Calculated properties

Formula & Case & Method & Remark & Result \\
\hline
N_O near the a-HfO2/a-SiO2 interface & 1.3 Å into the amorphous HfO2 from interface 1, at a site bonded to 3 Hf & HISS & one site in one model; a metastable level in HSE06; the same calculation in HSE06 missed its lab check & 0/-1 CTL referenced to the VBM of amorphous HfO2 2.62 eV \\
interstitial O near the a-HfO2/a-Al2O3 interface & 0.1 Å into the amorphous Al2O3 from interface 2, bonded to 1 Al + 2 Hf + 1 O at charge 0, bonded to 1 Al + 2 Hf at charge -2 & TASK & one site in one model; not converged with the cell's size; the same calculation in HSE06 missed its lab check & 0/-2 CTL referenced to the VBM of amorphous HfO2 0.91 eV \\